Q: What does DFT (r2SCAN) give for interstitial Ag in cubic Y2O3 (space group Ia-3) (remark: the guest may have taken a host atom's site)?
A: The Bader charge of the Ag atom (defect charge -1) is -0.56 e.

Q: What does r²SCAN+rVV10 give for Ag on W's site in 2H-WSe2 (space group P63/mmc)?
A: The Bader charge of the Ag atom (defect charge +1) is 0.32 e, the Bader charge of the Ag atom (defect charge 0) is 0.31 e, the Bader charge of the Ag atom (defect charge -1) is 0.29 e and the Bader charge of the Ag atom (defect charge -2) is 0.29 e.

Task: estimate the r²SCAN+rVV10 result for an Ag_B center in h-BN (space group P63/mmc).
Answer: Bader charge of the Ag atom (defect charge -2) 0.54 e

Q: What does DFT (r2SCAN) give for an Ag_i center in Hf1 O2 (space group Pca21) (remark: the guest may have taken a host atom's site; this charge state isn't settled)?
A: The Bader charge of the Ag atom (defect charge -2) is -0.58 e.